Simulation summary

We ran r2SCAN meta-GGA on monoclinic Ca3Ir4Al7 (space group C2/m) and found that its stiffness coefficient c46 is 1.6 GPa.
We ran r2SCAN meta-GGA on monoclinic Ag2SiF8 (space group C2/m) and found that its stiffness coefficient c46 is 3.2 GPa.
When orthorhombic Ba5SeS4 (space group Immm) is calculated with r2SCAN+rVV10, the stiffness coefficient c11 is 78.0 GPa, the stiffness coefficient c12 is 16.2 GPa, the stiffness coefficient c13 is 41.7 GPa, the stiffness coefficient c22 is 103 GPa, the stiffness coefficient c23 is 16.1 GPa and the stiffness coefficient c33 is 77.9 GPa.
When monoclinic C4H3AgN2O (space group P21/c) is calculated with r2SCAN+rVV10, the stiffness coefficient c11 is 41.8 GPa, the stiffness coefficient c12 is 21.9 GPa, the stiffness coefficient c13 is 48.5 GPa, the stiffness coefficient c22 is 40.9 GPa, the stiffness coefficient c23 is 31.0 GPa and the stiffness coefficient c33 is 92.9 GPa.
We ran r2SCAN+rVV10 on triclinic C10H9BrCuNS (space group P-1) and found that its stiffness coefficient c11 is 18.6 GPa, its stiffness coefficient c12 is 4.8 GPa, its stiffness coefficient c13 is 5.7 GPa, its stiffness coefficient c22 is 25.1 GPa, its stiffness coefficient c23 is 13.5 GPa and its stiffness coefficient c33 is 22.5 GPa.
We ran r2SCAN meta-GGA on orthorhombic Rb2SeO4 (space group Pnma) and found that its stiffness coefficient c44 is 9.1 GPa, its stiffness coefficient c55 is 15.7 GPa and its stiffness coefficient c66 is 14.2 GPa.
We ran r2SCAN meta-GGA on Hf2Zr2C3 (space group C2/m) and found that its stiffness coefficient c44 is 142 GPa, its stiffness coefficient c55 is 128 GPa, its stiffness coefficient c66 is 136 GPa, its stiffness coefficient c15 is 17.3 GPa, its stiffness coefficient c25 is -1.5 GPa and its stiffness coefficient c35 is 15.2 GPa.
We ran r2SCAN meta-GGA on monoclinic Y6As2P3Se (space group C2/m) and found that its stiffness coefficient c46 is -8.6 GPa.
When tetragonal ZnGa4Al4 (space group I4/mmm) is calculated with r2SCAN meta-GGA, the stiffness coefficient c11 is 89.3 GPa, the stiffness coefficient c12 is 62.5 GPa, the stiffness coefficient c13 is 68.4 GPa, the stiffness coefficient c33 is 93.5 GPa, the stiffness coefficient c44 is 17.1 GPa and the stiffness coefficient c66 is 15.9 GPa.
We ran r2SCAN meta-GGA on tetragonal TiIr3Al2 (space group P4/mmm) and found that its stiffness coefficient c11 is 466 GPa, its stiffness coefficient c12 is 110 GPa, its stiffness coefficient c13 is 182 GPa, its stiffness coefficient c33 is 368 GPa, its stiffness coefficient c44 is 120 GPa and its stiffness coefficient c66 is 114 GPa.
We ran r2SCAN meta-GGA on orthorhombic HfCuGaAl (space group Pmmm) and found that its stiffness coefficient c11 is 212 GPa, its stiffness coefficient c12 is 88.2 GPa, its stiffness coefficient c13 is 92.2 GPa, its stiffness coefficient c22 is 223 GPa, its stiffness coefficient c23 is 72.2 GPa and its stiffness coefficient c33 is 206 GPa.
When cubic ScAgZnAl (space group F-43m) is calculated with r2SCAN meta-GGA, the stiffness coefficient c11 is 126 GPa, the stiffness coefficient c12 is 87.0 GPa and the stiffness coefficient c44 is 64.0 GPa.
When Mg3Ir4Sn (space group Pmmm) is calculated with r2SCAN meta-GGA, the stiffness coefficient c44 is 71.3 GPa, the stiffness coefficient c55 is 116 GPa and the stiffness coefficient c66 is 112 GPa.
When monoclinic YVF7 (space group P21/c) is calculated with r2SCAN+U, the stiffness coefficient c44 is 68.0 GPa, the stiffness coefficient c55 is 42.6 GPa, the stiffness coefficient c66 is 42.5 GPa, the stiffness coefficient c15 is 12.0 GPa, the stiffness coefficient c25 is -22.6 GPa and the stiffness coefficient c35 is -10.7 GPa.
When monoclinic Mg3TeSe2 (space group Cc) is calculated with r2SCAN+rVV10, the stiffness coefficient c11 is 72.6 GPa, the stiffness coefficient c12 is 35.6 GPa, the stiffness coefficient c13 is 30.6 GPa, the stiffness coefficient c22 is 72.3 GPa, the stiffness coefficient c23 is 30.9 GPa and the stiffness coefficient c33 is 76.9 GPa.
We ran r2SCAN meta-GGA on monoclinic Mg8RhAu2 (space group C2/m) and found that its stiffness coefficient c46 is 1.9 GPa.